First-principles data

Calculations on AlS (Pnnm) with DFT (r2SCAN) yield a calculated band gap E_g of 2.12 eV.